{"formula": "TlLa12Ag3Ge4S28", "sg": "P3", "xc": "r²SCANh", "calculated bandgap energy [eV]": 1.74}
{"formula": "MgZnSn2O6", "sg": "R3", "xc": "HSE06 hybrid DFT", "calculated bandgap energy [eV]": 3.85}
{"formula": "LiTi18Ga6C6", "sg": "Cm", "case": "spin polarisation off", "xc": "r2SCAN meta-GGA", "calculated bandgap energy [eV]": 0.00}
{"formula": "LiMgAu", "sg": "P3m1", "xc": "HSE06 hybrid DFT", "calculated bandgap energy [eV]": 0.00}